{"compound": "BaNiO3 (barium nickel trioxide)", "space_group": "P6_3mc", "method": "PBEsol+U", "computed widest DOS gap near the Fermi level EF [eV]": 1.530, "computed HOMO-LUMO gap [eV]": 1.530}